compound; system; theory; remark; molecular adsorption energy (negative if bound) [eV]
amorphous SiO2 with 4.1 OH/nm²; "bis(1-dimethylamino-2-propoxo)copper adsorbed on a full inhibitor layer of (dimethylamino)trimethylsilane (bound by SiMe3(NMe2) + H* → SiC3H9* + C2H7N; 2.8 per nm²), slab cell with a surface area of 1.45 nm²"; HSE06-D3(BJ)//r2SCAN+rVV10; "not checked against measurements; crowded by its periodic images; one patch of a glass that a learned potential made; the slab has a lower form"; -0.76
amorphous HfO2 with 6.7 OH/nm²; "(cyclopentadienyl)tris(dimethylamido)hafnium adsorbed on a full inhibitor layer of octylphosphonic acid (bound by OctPO3H2 + OH* → PC8H17O3* + H* + H2O; 5.0 per nm²), slab cell with a surface area of 1.19 nm²"; r2SCAN+rVV10; "not checked against measurements; one patch of a glass that a learned potential made; the reference layer relaxed to a lower form"; -0.63